Computed values

Formula	Method	Remark	Result
amorphous W33Te67 oxide	r2SCAN with HSE06's shift	a learned potential made the glass	calculated Tauc optical gap 3.482 eV; real part of the refractive index at 633 nm 2.138
melt-quenched amorphous Al₂₇.₇Ti₁₀.₂O₆₂	r2SCAN with HSE06's shift	a learned potential made the glass	calculated Tauc optical gap 4.361 eV; real part of the refractive index at 633 nm 1.887
melt-quenched amorphous Zr₂₀.₁Al₉.₃Si₇.₃Hf₁.₉O₃₉.₃N₂₂.₁	r2SCAN with HSE06's shift	a learned potential made the glass	calculated Tauc optical gap 3.608 eV; real part of the refractive index at 633 nm 2.233
melt-quenched amorphous La₃₀.₃Zr₈.₁O₆₁.₆	r2SCAN with HSE06's shift	a learned potential made the glass	calculated Tauc optical gap 5.060 eV; real part of the refractive index at 633 nm 2.077
melt-quenched amorphous Zr₂₁.₇Ba₁₂.₄Si₃.₄O₆₂.₅	r2SCAN with HSE06's shift	a learned potential made the glass	calculated Tauc optical gap 5.222 eV; real part of the refractive index at 633 nm 1.961
amorphous Ge54Ti40Hf6 oxide	r2SCAN with HSE06's shift	a learned potential made the glass	calculated Tauc optical gap 4.618 eV; real part of the refractive index at 633 nm 1.920
amorphous Zr74La26 oxide	r2SCAN with HSE06's shift	a learned potential made the glass	calculated Tauc optical gap 5.154 eV; real part of the refractive index at 633 nm 2.146
melt-quenched amorphous germanium-arsenic-selenium (6 at.% Ge, 19 at.% As and 75 at.% Se)	r2SCAN with HSE06's shift	a learned potential made the glass; this method failed a lab check: Tauc gap, between like materials	calculated Tauc optical gap 1.607 eV
melt-quenched amorphous Si₃₀.₃Al₈.₃B₂.₉O₂₀.₅N₃₈	r2SCAN with HSE06's shift	a learned potential made the glass	calculated Tauc optical gap 4.917 eV; real part of the refractive index at 633 nm 1.882
melt-quenched amorphous Hf₂₈.₈Al₂.₇La₂.₇O₆₅.₈	r2SCAN with HSE06's shift	a learned potential made the glass	calculated Tauc optical gap 5.410 eV; real part of the refractive index at 633 nm 2.058
melt-quenched amorphous Ta₁₆.₆Nb₁₂O₇₁.₄	r2SCAN with HSE06's shift	a learned potential made the glass	calculated Tauc optical gap 4.366 eV; real part of the refractive index at 633 nm 2.087
melt-quenched amorphous Si₂₇.₃Al₅.₅B₁.₇O₆₅.₅	r2SCAN with HSE06's shift	a learned potential made the glass	calculated Tauc optical gap 7.218 eV; real part of the refractive index at 633 nm 1.484
melt-quenched amorphous In₂₉Zn₈.₉W₂.₄O₅₉.₇	r2SCAN with HSE06's shift	a learned potential made the glass	calculated Tauc optical gap 2.392 eV; real part of the refractive index at 633 nm 2.127
melt-quenched amorphous Ti₂₁.₁Al₁₀.₉Hf₃.₂O₆₄.₉	r2SCAN with HSE06's shift	a learned potential made the glass	calculated Tauc optical gap 4.145 eV; real part of the refractive index at 633 nm 2.165
amorphous 80ZrO₂-20HfO₂ (mol%)	r2SCAN with HSE06's shift	a learned potential made the glass	calculated Tauc optical gap 5.135 eV; real part of the refractive index at 633 nm 2.178
melt-quenched amorphous Al₁₄.₉Ge₁₀.₁P₆.₆Si₃.₁O₆₅.₃	r2SCAN with HSE06's shift	a learned potential made the glass	calculated Tauc optical gap 4.990 eV; real part of the refractive index at 633 nm 1.594
melt-quenched amorphous Hf₂₃La₁₆O₄₃.₃N₁₇.₇	r2SCAN with HSE06's shift	a learned potential made the glass	calculated Tauc optical gap 3.623 eV; real part of the refractive index at 633 nm 2.267
melt-quenched amorphous germanium-tellurium-sulfur (15 at.% Ge, 17 at.% Te and 68 at.% S)	r2SCAN with HSE06's shift	a learned potential made the glass; this method failed a lab check: Tauc gap, between like materials	calculated Tauc optical gap 1.503 eV
melt-quenched amorphous Si₂₉.₅Ca₁₀.₉O₃₈.₇N₂₀.₈	r2SCAN with HSE06's shift	a learned potential made the glass	calculated Tauc optical gap 5.357 eV; real part of the refractive index at 633 nm 1.742
amorphous Ge43Sb25Se32	r2SCAN with HSE06's shift	a learned potential made the glass; this method failed a lab check: Tauc gap, between like materials	calculated Tauc optical gap 0.530 eV
melt-quenched amorphous arsenic-tellurium-selenium (35 at.% As, 30 at.% Te and 35 at.% Se)	r2SCAN with HSE06's shift	a learned potential made the glass; this method failed a lab check: Tauc gap, between like materials	calculated Tauc optical gap 0.985 eV
melt-quenched amorphous Hf₂₆.₄Y₇.₅Zr₅.₅O₃₂.₂N₂₈.₅	r2SCAN with HSE06's shift	a learned potential made the glass	calculated Tauc optical gap 3.191 eV; real part of the refractive index at 633 nm 2.448
amorphous Ge49Sb12Se39	r2SCAN with HSE06's shift	a learned potential made the glass; this method failed a lab check: Tauc gap, between like materials	calculated Tauc optical gap 0.560 eV
melt-quenched amorphous Si₁₉.₇Zn₁₁.₅Zr₅.₉O₆₂.₈	r2SCAN with HSE06's shift	a learned potential made the glass	calculated Tauc optical gap 5.336 eV; real part of the refractive index at 633 nm 1.704